MgTe (R-3m), ultrathin sheet, 1L / HSE06+D3 / CBM depth below vacuum 2.76 eV